Computed values

| compound | symmetry | system | experiment | functional | remark | result |
|---|---|---|---|---|---|---|
| HfCoNiSi2 | I-4m2, tetragonal | - | - | SevenNet-0 (machine-learned potential) | - | lowest ω_opt(Γ) (< 0 if imaginary) 100.1 cm⁻¹ |
| O3-sodium cobalt oxide | R-3m, rhombohedral | [1-100] axis strained uniaxially by +3% | - | PET-MAD-S 1.6+D3(BJ) (machine-learned potential) | - | ΔE vs. the undeformed cell 7.241 meV per atom; axial stress under uniaxial loading (tensile positive) 8.591 GPa |
| TaWAs2 | Pmm2, orthorhombic | -2.4% isotropic strain within the (100) plane | - | PBEsol | - | lowest ω_opt(Γ) (< 0 if imaginary) 73.02 cm⁻¹ |
| Ni | Fm-3m | +2.4% biaxial strain in the (111) plane | - | CHGNet 0.3.0 (machine-learned potential) | - | ΔE vs. the undeformed cell 11.68 meV per atom; mean in-plane normal stress in the tension-positive convention 6.990 GPa |
| rock salt sodium iodide | - | under 1 GPa pressure | NaI (Fm-3m) at ambient pressure: density = 3.665 g/cm³ (277 K); NaI (fcc, Fm-3m) at ambient pressure: a = 6.473 Å (298 K) | r²SCAN | - | a 6.340 Å; calculated density 3.907 g/cm³; mean nearest-neighbour distance 3.170 Å; shortest bond length from Na to its first coordination sphere 3.170 Å; distance from sodium to the furthest atom in its first coordination sphere 3.170 Å; change in cell volume -4.873 % |
| CsPbBr2I | P4/mmm | +0.8% uniaxial strain along [110] | - | PBEsol | - | mean strain normal to the load axis -0.286 % |
| HfTiSi2 | Cmmm, orthorhombic | - | - | LDA | - | electronic DOS in a window of about ±0.2 eV centered on the Fermi energy 0.478 states/eV per atom |
| β-tin(II) selenide | Cmcm, orthorhombic | - | - | rev-vdW-DF2 | doubtful: the gap is so narrow that the bands may be inverted | electron effective mass 0.20 m0 |
| In2Al2NAs3 | R3m | - | - | GFN1-xTB (tight binding) | - | cell volume per atom 21.1 A^3/atom |
| VTaNbC3 | P3m1, trigonal | - | - | PBEsol | - | cell volume per atom 10.3 A^3/atom |
| Sc2GaN3 | P-3m1, trigonal | -1.5% isotropic strain within the (0001) plane | - | MACE-MPA-0 (machine-learned potential) | - | cell volume per atom 10.6 A^3/atom |
| TaNbAsP | Imm2, orthorhombic | +0.75% isotropic strain within the (001) plane | - | r²SCAN | - | a 3.402 Å; b-axis lattice constant 3.428 Å; lattice parameter c 11.53 Å; calculated density 9.384 g/cm³; mean nearest-neighbour distance 2.563 Å; shortest bond length from Nb to its first coordination sphere 2.578 Å |
| HfZr3O8 | Pmm2, orthorhombic | - | - | PBE | - | VRH shear modulus G 42.99 GPa; E_Hill 118.8 GPa |
| antiperovskite Ca3PbO | Pm-3m, cubic | - | - | WC | doubtful | VRH shear modulus G 44.17 GPa; E_Hill 105.5 GPa; stiffness matrix element C11 103.0 GPa; stiffness matrix element C12 34.66 GPa; stiffness matrix element C44 52.46 GPa; Poisson's ratio (Voigt–Reuss–Hill average) 0.194 |
| TiWO5 | Pmn21, orthorhombic | -1% isotropic strain within the (010) plane | - | PBE | - | cell volume per atom 13.3 A^3/atom |
| CuSbF4 | Cmmm | at 2 GPa | - | PW91 | doubtful | electronic DOS in a window of about ±0.2 eV centered on the Fermi energy 0.469 states/eV per atom |
| Al3B5Sb8 | P3m1, trigonal | - | - | PBE+D3(BJ) | - | electronic DOS in a window of about ±0.4 eV centered on the Fermi energy 0.373 states/eV per atom |
| YScN2 | P4/mmm, tetragonal | [100] axis strained uniaxially by -4.5% | - | PET-OMat-S (machine-learned potential) | without LO-TO splitting | maximum zone-center phonon frequency (no LO-TO splitting) 505 cm⁻¹ |
| NiCuAl3 | P3m1 | +3.6% shear strain between [1-100] and [0001] | - | EAM (force field) | - | ΔE vs. the undeformed cell 1.172 meV per atom; shearing stress 0.641 GPa |
| ZnSn3O4 | Pmm2, orthorhombic | under 4.5 GPa pressure | - | r2SCAN+D3(BJ) | - | a 3.712 Å; b-axis lattice constant 7.522 Å; lattice parameter c 4.376 Å; calculated density 6.598 g/cm³; mean nearest-neighbour distance 2.088 Å; mean distance d_avg of the 4 nearest atoms from the Zn site 2.001 Å |
| TaNb5Mo6Al4 | C2, monoclinic | -2.4% isotropic strain within the (001) plane | - | r²SCAN | - | distance from tantalum to the furthest atom in its first coordination sphere 3.072 Å; strain along the (001) plane normal 1.596 % |
| Ba2PSbS6 | Fm-3m, cubic | - | - | revPBE+D3(BJ) | doubtful: it includes the strain energy of another functional's geometry | formation energy from the elements -1.04 eV per atom |
| CuBiSbCl | P3m1, trigonal | - | - | LDA | doubtful | direction-averaged hole mass mh (harmonic mean) 0.192 m0 |
| Ga5P4Sb | I-4m2, tetragonal | - | - | BLYP | doubtful: the gap is so narrow that the bands may be crossed or inverted | calculated band gap Eg 0.05 eV |